DFT results

hybrid DFT (HSE06) gives O vacancy with added S near the amorphous SiO2/amorphous InGaZnO4 interface (model 2) (2.3 Å into the a-InGaZnO4 from interface 1) (remark: one site in one model; one charge is only metastable; the glass itself may hold the carrier; includes a wider rearrangement of the stack; this method missed its lab check) a thermodynamic charge-state transition energy (+2/+1) measured from the valence band top of amorphous InGaZnO4 of 2.67 eV.